Calculated properties

Lu3Pd2Ga9 (No. 71), r2SCAN structure, axes a < b < c
functional: r2SCAN + Boltzmann transport with a constant mean free path
remark: this method missed its lab check; the bands' parts of the mean Hall coefficient nearly cancel, so unequal scattering could change even its sign
apparent carrier density 1/(e·abs(⟨R_H⟩)) at 295 K: 5.42 ×10²² cm⁻³
μ_H(295 K) per nm of mean free path: 0.321 cm2/V·s